First-principles data

orthorhombic Rb₂Li₂TeSe in Imma, orthorhombic; PET-OMat-S (machine-learned potential); volume per atom 30.3 A^3/atom
cubic K₂NaAs in F4̄3m, cubic; RPA@r²SCAN; formation energy per atom -0.45 eV atom⁻¹
Zr4BN3 in Pm-3m; PET-MAD-S 1.6 (machine-learned potential); volume per atom 12.7 A^3/atom
trigonal RuAg in P3m1, trigonal; HSE06 (remark: doubtful: it includes the strain energy of another functional's geometry); formation energy per atom 0.36 eV atom⁻¹